compound & case & functional & remark & lower limit of log10 of the uptake rate on TiN(100) over that on Si3N4 (150 °C) & lower limit of log10 of the uptake rate on TiN(100) over that on Si3N4 (250 °C) & lower limit of log10 of the uptake rate on TiN(100) over that on Si3N4 (350 °C) & upper limit of log10 of the uptake rate on TiN(100) over that on Si3N4 (150 °C) & upper limit of log10 of the uptake rate on TiN(100) over that on Si3N4 (250 °C) & upper limit of log10 of the uptake rate on TiN(100) over that on Si3N4 (350 °C) \\
\hline
clean TiN(100) vs. amorphous Si₃N₄ (4.3 NH₂/nm², 4.3 NH/nm²) & initial uptake of tricarbonyl(trimethylenemethane)ruthenium after the inhibitor pyridine (100 Pa; a layer with a one-molecule gap in each cell wherever it stays), precursor partial pressure 10 Pa & transition-state theory on optB88-vdW//r²SCAN+rVV10 (no better than guessing on published processes) & r2SCAN+rVV10 missed its lab check on sticking probabilities; first steps on ideal surfaces, not a film's selectivity; one patch of a glass that a learned potential made; the limits are for a further step that takes 1 s or no time; the slab has a lower form; this approach missed its lab check on selectivity; uptake on TiN(100) may be too low & -14.2 & -12.9 & -12.9 & -9.3 & -6.5 & -5.8 \\